Relaxed structures from a DFT study of the aqueous cleavage of the Si-N bond of Si(NH2)2(OH)-N(SiH3)2 (a cluster model of silicon nitride) by HF with HCl; 3 further explicit waters, its parts already together

They can include metastable forms and fragments. Learned potentials proposed many of the starting structures.

The reactants' complex (1 Cl, 1 F, 19 H, 3 N, 4 O and 3 Si atoms, singlet), relaxed in B3LYP-D4 in a continuum of water:
31
pbc="F F F"
N 1.045 0.973 1.481
Si 0.399 -0.373 0.693
N 0.828 -0.078 -1.069
O -1.204 -0.619 0.669
N 1.123 -1.832 1.2
Si 2.862 -1.932 1.4
Si 0.117 -3.215 1.605
F -1.295 -1.073 -2.76
Cl -0.744 3.824 0.723
O 0.12 2.531 -1.93
O -2.741 1.511 0.196
O -2.167 1.149 -2.465
H 0.715 1.912 1.233
H 1.223 0.914 2.482
H 0.648 0.91 -1.37
H 1.818 -0.261 -1.275
H -1.828 0.146 0.538
H 3.493 -0.95 0.486
H 3.273 -1.628 2.793
H 3.317 -3.299 1.056
H 1.032 -4.282 2.075
H -0.635 -3.698 0.424
H -0.838 -2.893 2.69
H -1.701 -0.13 -2.636
H 0.263 -0.667 -1.705
H -0.104 3.064 -1.123
H 0.669 3.1 -2.491
H -3.594 1.629 0.641
H -2.194 2.308 0.423
H -1.36 1.721 -2.433
H -2.539 1.237 -1.554

The products' complex (1 Cl, 1 F, 19 H, 3 N, 4 O and 3 Si atoms, singlet), relaxed in B3LYP-D4 in a continuum of water:
31
pbc="F F F"
N -2.881 1.976 -1.76
Si -1.832 0.55 -0.98
N -0.742 -0.942 -0.4
O -3.227 -0.136 -0.439
N 2.303 -0.296 -0.342
Si 2.98 -1.817 0.141
Si 2.658 0.627 -1.767
F -1.34 0.199 -2.508
Cl -2.759 -2.028 1.975
O 0.773 1.048 1.8
O -0.998 1.665 -0.121
O -0.206 -0.91 3.404
H -2.302 2.653 -2.267
H -3.391 2.503 -1.044
H 0.273 -0.75 -0.453
H -0.959 -1.238 0.563
H -3.161 -0.808 0.283
H 1.984 -2.569 0.945
H 4.213 -1.68 0.962
H 3.316 -2.578 -1.087
H 2.881 -0.32 -2.886
H 1.512 1.517 -2.073
H 3.87 1.48 -1.633
H -3.58 1.629 -2.425
H -1.044 -1.259 3.014
H 1.007 1.811 2.348
H -0.911 -1.766 -0.984
H 0.418 0.362 2.424
H -0.34 1.408 0.577
H -0.454 -0.596 4.288
H 1.937 0.264 0.445

An intermediate (1 Cl, 1 F, 19 H, 3 N, 4 O and 3 Si atoms, singlet), relaxed in B3LYP-D4 in a continuum of water:
31
pbc="F F F"
N -2.389 0.799 0.122
Si -0.555 0.177 0.258
N 1.295 -0.445 0.099
O -1.102 -1.347 0.784
N -0.338 0.842 1.916
Si 0.141 2.492 2.117
Si -0.57 -0.222 3.262
F -0.075 1.63 -0.486
Cl 0.117 -3.34 -1.414
O 2.279 -1.848 -3.208
O -0.762 -0.421 -1.57
O 0.882 0.484 -3.377
H -2.951 0.446 0.902
H -2.46 1.82 0.142
H 1.742 -0.495 1.019
H 1.368 -1.383 -0.317
H -0.782 -2.134 0.306
H 1.486 2.788 1.554
H 0.202 2.809 3.567
H -0.821 3.449 1.506
H -0.269 0.536 4.508
H 0.346 -1.393 3.256
H -1.963 -0.721 3.404
H -2.849 0.487 -0.738
H -0.166 0.023 -2.26
H 1.642 -2.4 -2.699
H 1.868 0.181 -0.474
H 2.4 -2.315 -4.049
H -0.623 -1.398 -1.683
H 1.438 1.214 -3.065
H 1.471 -0.315 -3.382

An intermediate (1 Cl, 1 F, 19 H, 3 N, 4 O and 3 Si atoms, singlet), relaxed in B3LYP-D4 in a continuum of water:
31
pbc="F F F"
N -2.033 0.813 -0.222
Si -0.18 0.45 0.194
N 1.718 0.025 0.199
O -0.601 -1.128 0.312
N -0.143 1.364 1.675
Si 0.167 3.077 1.63
Si -0.429 0.498 3.161
F 0.168 1.358 -1.135
Cl 0.033 -2.898 -3.121
O 2.422 -0.991 -2.427
O -2.263 -0.737 -2.692
O 1.019 -3.203 -0.164
H -2.668 0.451 0.495
H -2.246 1.808 -0.337
H 1.986 -0.612 0.956
H 2.016 -0.409 -0.698
H 0.056 -1.87 0.251
H 1.518 3.356 1.076
H 0.08 3.622 3.003
H -0.823 3.767 0.763
H -0.263 1.435 4.296
H 0.532 -0.625 3.311
H -1.8 -0.072 3.199
H -2.269 0.336 -1.111
H -2.26 -0.219 -3.511
H 1.667 -1.558 -2.712
H 2.292 0.866 0.312
H 2.405 -0.236 -3.036
H -1.533 -1.389 -2.807
H 0.703 -4.024 0.244
H 0.728 -3.256 -1.106

An intermediate (1 Cl, 1 F, 19 H, 3 N, 4 O and 3 Si atoms, singlet), relaxed in B3LYP-D4 in a continuum of water:
31
pbc="F F F"
N 0.156 0.269 1.591
Si -0.86 -0.443 0.342
N 0.743 -0.454 -0.844
O -1.571 0.435 -0.903
N -0.997 -2.191 0.228
Si -0.258 -3.161 1.463
Si -1.96 -2.863 -1.051
F -2.234 -0.221 1.336
Cl 3.273 3.37 1.068
O 2.201 2.098 -1.582
O 0.341 2.869 1.246
O -0.362 2.96 -1.213
H 1.147 0.02 1.607
H -0.215 0.19 2.539
H 1.182 0.464 -1.019
H 1.482 -1.064 -0.483
H -0.857 2.111 -1.249
H -0.815 -2.862 2.808
H -0.48 -4.593 1.159
H 1.205 -2.901 1.529
H -3.357 -2.359 -1.01
H -1.402 -2.507 -2.383
H -1.979 -4.339 -0.919
H 2.663 2.509 -0.811
H 0.497 -0.828 -1.765
H 2.808 2.186 -2.332
H -2.493 0.675 -0.723
H 1.336 3.075 1.238
H 0.256 1.826 1.41
H 0.015 3.006 0.272
H 0.537 2.724 -1.549

An intermediate (1 Cl, 1 F, 19 H, 3 N, 4 O and 3 Si atoms, singlet), relaxed in B3LYP-D4 in a continuum of water:
31
pbc="F F F"
N -1.011 1.78 -0.371
Si 0.015 0.346 0.528
N 1.35 1.728 0.972
O -0.755 0.754 2.02
N 1.083 -0.949 1.232
Si 2.151 -1.833 0.203
Si 0.985 -1.238 2.932
F 0.844 0.22 -1.004
Cl -4.056 1.442 -1.89
O -1.264 -0.775 -0.002
O -2.243 -0.867 -2.255
O -0.091 -0.148 -3.516
H -1.949 1.495 -0.694
H -0.536 2.153 -1.198
H 1.094 2.696 0.757
H 2.233 1.548 0.484
H -1.627 0.35 2.12
H 1.455 -2.487 -0.938
H 2.794 -2.922 0.987
H 3.257 -1.012 -0.361
H -0.349 -1.701 3.399
H 1.374 -0.061 3.757
H 1.946 -2.322 3.282
H 1.558 1.705 1.974
H 0.371 0.056 -2.674
H -1.108 -1.669 0.337
H -1.482 -0.579 -2.863
H -1.804 -0.87 -1.26
H -2.912 -0.102 -2.23
H -1.174 2.57 0.261
H -0.148 0.696 -3.99

An intermediate (1 Cl, 1 F, 19 H, 3 N, 4 O and 3 Si atoms, singlet), relaxed in B3LYP-D4 in a continuum of water:
31
pbc="F F F"
N 2.191 0.196 -1.554
Si 0.767 0.574 -0.264
N -0.398 -0.463 -1.415
O 1.803 1.485 0.756
N -0.819 1.023 0.871
Si -1.893 2.309 0.191
Si -0.364 1.323 2.593
F 0.383 1.934 -1.227
Cl -3 -1.285 0.449
O -0.432 -3.137 0.719
O 1.073 -0.88 0.599
O 0.335 -3.308 -1.938
H 2.454 -0.795 -1.569
H 3.037 0.716 -1.304
H -0.637 0.046 -2.27
H -1.296 -0.729 -0.972
H 1.881 2.419 0.52
H -3.059 2.397 1.102
H -2.344 1.91 -1.153
H -1.176 3.597 0.208
H 0.092 2.72 2.726
H 0.626 0.344 3.07
H -1.62 1.154 3.363
H 1.961 0.461 -2.517
H 1.699 -0.777 1.327
H -1.326 -2.731 0.675
H 0.021 -1.363 -1.704
H -1.438 0.179 0.893
H 0.157 -2.344 0.768
H 1.262 -3.589 -1.95
H 0.059 -3.388 -0.992

An intermediate (1 Cl, 1 F, 19 H, 3 N, 4 O and 3 Si atoms, singlet), relaxed in B3LYP-D4 in a continuum of water:
31
pbc="F F F"
N -2.077 0.78 -0.151
Si -0.33 -0.045 0.206
N 1.485 -0.808 0.506
O 0.05 1.31 1.062
N -1.067 -1.37 1.081
Si -1.311 -1.199 2.796
Si -1.52 -2.801 0.199
F 2.59 2.167 0.811
Cl 2.667 -0.713 -2.588
O 0.059 2.408 -2.571
O -0.161 -0.198 -1.436
O 2.57 2.202 -1.569
H -2.577 1.002 0.716
H -1.994 1.66 -0.669
H 1.507 -1.807 0.28
H 2.231 -0.386 -0.06
H 0.99 1.578 1.148
H -0.022 -0.979 3.5
H -1.947 -2.431 3.317
H -2.187 -0.036 3.093
H -2.068 -3.8 1.143
H -0.34 -3.379 -0.497
H -2.542 -2.493 -0.835
H -2.696 0.175 -0.699
H 1.654 2.418 -1.893
H -0.572 2.988 -2.118
H 1.769 -0.732 1.487
H -0.18 1.501 -2.284
H 0.71 -0.475 -1.818
H 2.588 2.185 -0.252
H 2.72 1.278 -1.903
